Simulation summary

NdMg12 in I4/mmm | r²SCAN | phonon energy at 50% accumulation of the 77 K electrical resistivity: 13 meV
Ho2HgO4 in C2/m, at 300 K | r²SCAN | lattice thermal conductivity κ_L: 5.1 W/(m K) | k_L (no isotope scattering): 5.1 W/(m K) | lattice thermal conductivity κ_L for 100 nm grains: 3.2 W/(m K) | lattice thermal diffusivity (D_lat): 2.2 mm²/s | isochoric heat capacity per unit volume: 2.35 MJ/(m³ K) | heat-capacity-weighted anharmonic linewidth-to-frequency ratio in percent: 2.2
Ba2CuGe2O7 in P-421m | r2SCAN and HSE06 | ν of the strongest IR band: 307 1/cm | intensity of the strongest IR band: 1560 km/mol | combined IR intensity of all vibrational modes: 6917 km/mol | highest LO frequency of the IR-active modes: 832 1/cm
rhombohedral GaRuF6 in #148, 300 K | r²SCAN | 50% thermal conductivity accumulation frequency: 72 1/cm | 90% thermal conductivity accumulation frequency: 176 1/cm
monoclinic Ag2HfF7 in #15 | r²SCAN (remark: without LO-TO splitting) | maximum zone-center phonon frequency (no LO-TO splitting): 539 1/cm
monoclinic VB2O4 in #15, 300 K | r2SCAN+U | median mean free path of heat-carrying phonons: 86 nm | thermal-conductivity-weighted median phonon group velocity: 5.2 km s⁻¹ | median phonon lifetime (heat-carrying modes): 15 ps
orthorhombic LuScO3 (lutetium scandate) in #62, negative charge carriers (e⁻) | r2SCAN + SOC | (S²σ/τ)_max at T = 300 K: 23 ×10¹⁰ W/(m K² s) | (S²σ/τ)_max at T = 600 K: 41 ×10¹⁰ W/(m K² s) | (S²σ/τ)_max at T = 900 K: 44 ×10¹⁰ W/(m K² s)
BaSnOTe in Pnma | r2SCAN+rVV10 | u_rms(O) along a at 298 K: 0.118 Å | u_rms(O) along b at 298 K: 0.106 Å | 298 K rms displacement ⟨u_c²⟩^(1/2) of oxygen atoms: 0.103 Å | u_rms(Te) along a at 298 K: 0.126 Å | u_rms(Te) along b at 298 K: 0.101 Å | 298 K rms displacement ⟨u_c²⟩^(1/2) of tellurium atoms: 0.110 Å